{"formula": "Gd4 Ge1 O8", "sg": "Pnma, #62", "case": "(110) slab, top layer Gd, then O, O, O, 2 O, Gd, GdO, Ge, GdO, O, O, GdO, Ge, GdO, Gd, 2 O, O, O, O, Gd, Gd, O, O, O, 2 O and Gd, from the bulk band edges", "xc": "r2SCAN", "EA [eV]": 0.6}
{"formula": "Cu1 Lu1 O2", "sg": "R3̄m, #166", "case": "(011̄5) slab, top layer a half-occupied layer of Cu, then LuO₂, from the bulk band edges", "xc": "r2SCAN", "EA [eV]": 1.8}
{"formula": "Bi3ScSe6", "sg": "P21/m", "case": "(10-1) surface, ending in Bi (out of BiSe) over Se (out of BiSe) and Se, from the bulk band edges", "xc": "r2SCAN+rVV10", "EA [eV]": 3.7}
{"formula": "In1 La1 O1 P1", "sg": "R3̄m, #166", "case": "(011̄2) slab, top layer In, then P, from the bulk band edges", "xc": "r2SCAN", "EA [eV]": 2.3}
{"formula": "ordered Sr₀.₅Ca₁.₅Sn", "sg": "Pmc2₁, #26", "case": "(001) slab, top layer Sr, then Ca, from the bulk band edges", "xc": "r2SCAN", "EA [eV]": 1.6}
{"formula": "Sr3PdIrO6", "sg": "C2/c", "case": "(110) surface, ending in O over Sr, from the bulk band edges", "xc": "r2SCAN", "EA [eV]": 3.2}
{"formula": "Mo2 Ru1 S4", "sg": "P1̄, #2", "case": "(001) slab, top layer S, then S and Ru, from the bulk band edges", "xc": "HSE06", "EA [eV]": 4.7}
{"formula": "O4 Pd1 Se1", "sg": "C2/c, #15", "case": "(111̄) slab, top layer O (out of SeO₂), then SeO (out of SeO₂) and O, from the bulk band edges", "xc": "HSE06", "EA [eV]": 4.9}
{"formula": "Sn3GeO8", "sg": "Immm", "case": "(010) surface, ending in 2 O over Sn3GeO4, from the bulk band edges", "xc": "r2SCAN", "EA [eV]": 6.5}
{"formula": "Ba2AlSbO6", "sg": "Fm-3m", "case": "(100) surface, ending in half a plane of Ba2O2 over AlSbO4, from the bulk band edges", "xc": "HSE06", "EA [eV]": 2.0}
{"formula": "Ba1 In2 Se4", "sg": "Fddd, #70", "case": "(001) slab, top layer a half-occupied layer of Ba, then Se, In₂Se₂, Se, Ba and Se, from the bulk band edges", "xc": "r2SCAN+rVV10", "EA [eV]": 2.3}
{"formula": "As2 Ca1 Sr1 Zn1", "sg": "Cmc2₁, #36", "case": "(100) slab, top layer As2 Ca1 Sr1 Zn1, then As2 Ca1 Sr1 Zn1, from the bulk band edges", "xc": "HSE06", "EA [eV]": 2.7}
{"formula": "Ge1 S2", "sg": "I4̄2d, #122", "case": "(001) slab, top layer a half-occupied layer of Ge, then 2 S, from the bulk band edges", "xc": "HSE06", "EA [eV]": 3.5}
{"formula": "rucklidgeite (PbBi₂Te₄)", "case": "(0001) slab, top layer Te, then Bi, from the bulk band edges", "xc": "HSE06", "EA [eV]": 4.3}
{"formula": "Cu1 P10", "sg": "P1̄, #2", "case": "(1̄11) slab, top layer P, then 2 Cu, from the bulk band edges", "xc": "r2SCAN+rVV10", "EA [eV]": 3.9}
{"formula": "Mo1 O6 Ta2", "sg": "C2/m, #12", "case": "(110) slab, top layer O, then O and Ta, from the bulk band edges", "xc": "HSE06", "EA [eV]": 3.3}